Simulation summary

[PET-MAD-S 1.6 (machine-learned potential)] Mg3PdGa (Pmmn): energy of formation = -0.40 eV per atom